Calculated properties

According to r2SCAN+SOC, AuAgSe2 in C2/m has an atomic volume of 23 Å^3/atom.